Calculated properties

- luzonite-type In0.75Ga0.25As (P-43m, #215), neutral indium vacancy defect, indium-rich environment: r2SCAN+rVV10 defect formation energy 3.6 eV
- MgTi0.25Ge0.75O3 (R-3), random alloy: r²SCAN mean atomic volume 10 A^3/atom
- groatite (NaCaMn2(HPO4)2(PO4)), (10-1) surface, terminated by O (out of MnPO2), with O, MnPO (out of MnPO2) and O beneath, from the bulk band edges: HSE VBM depth below vacuum 7.0 eV
- YCoC (P42/mmc), (101) surface, ending in Y over CoC2: r²SCAN work function Φ 2.7 eV